According to DFT (PBEsol), tetragonal Fe3NV in P4/mmm (remark: doubtful; without LO-TO splitting) has an ω_max(Γ) of 657 cm^-1.